DFT results

MnRb2I4 (space group I4/mmm, No. 139), -0.75% biaxial strain in the (001) plane by HSE → ε⊥ (normal to the (001) plane) 0.545 %